| compound | space group | system | functional | result |
|---|---|---|---|---|
| Fr4OCl2 | - | (100) surface slab, about 14 Å thick (on the ordered crystal's own axes), with Rb for the outermost Fr | PBEsol | nearest-neighbor distance averaged over all atoms 2.982 Å; height difference Δz between the highest and lowest atoms 11.61 Å; substituent–host NN distance in the slab 2.912 Å |
| hexagonal Zn6HfSc2 (10-10) surface | P6/mmm | 6.4 Å film | PET-OMAD-S (machine-learned potential) | surface energy γ 1.6 J m⁻² |
| tetragonal AlIr2W | P4/mmm | - | HSE06 | V/N 14 Å³ per atom |
| tetragonal Fe2Sr2OSe2F2 | I4/mmm | point defect Fe_i^×, 36-atom cell | HSE06 | electronic density of states near the Fermi level (within about 0.4 eV) 0.006 states/eV per atom; M_tot per cell 34 μ_B; largest local spin magnetic moment μ_spin 3.486 μ_B |